1. AuFe2Pt in P4/mmm, no. 123, (110) surface plane, 7.6 Å slab: DFT-r2SCAN net magnetic moment μ 1.66 μB/atom
2. O7P2Si in P21/c, no. 14, bismuth replacing silicon, sublattice concentration 1/4: DFT-r2SCAN substitution energy 7.28 eV
3. HfCuZn in P-6m2, (11-20) surface, 10.7 Å film: DFT-PBEsol surface energy σ 1.96 J/m2
4. Ba2BiO6Sn in Fm-3m, no. 225, neutral tin antisite on the bismuth site, pure-element reservoirs, 40-atom supercell: DFT-r2SCAN defect formation enthalpy ΔHf -2.33 eV
5. HfIr2Sc2 in P-3m1, no. 164, neutral hafnium antisite on the iridium site, periodic cell with 45 atoms: DFT-PBEsol electronic DOS in a window of about ±0.4 eV centered on the Fermi energy 0.662 states/eV per atom
6. Al3Ga4P7 in Imm2, no. 44, neutral phosphorus vacancy defect (site 1 of 4), periodic cell with 28 atoms: DFT (LDA) calculated widest DOS gap near the Fermi level EF 0.347 eV, calculated E_LUMO − E_HOMO 0.000 eV
7. Ag4NiSc5 in P4/mmm, no. 123: PET-OMat-S (machine-learned potential) C44 42.64 GPa, VRH Poisson's ratio 0.343, vL (polycrystal) 4.479 km/s, vt (polycrystal) 2.192 km/s, θD from elastic constants 272.9 K
8. MgAu2AgAl2 in P-3m1, (10-10) surface, 3.9 Å film: PET-OMat-S (machine-learned potential) surface energy σ 1.04 J/m2